bixbyite indium oxide [Ia-3, no. 206], Co substituting for In, charge -1, spin 3/2, on the In site with 6 O at a mean 2.19 Å, about C2 symmetry, nucleus: In with 6 O at 2.11 to 2.25 Å, 3.83 Å from the atom with the most spin, mean of 2 alike; r²SCAN on HSE06 geometries; NQCC of ¹¹⁵In 126 MHz; N↑ − N↓ in the atom's Voronoi cell 0.002 electrons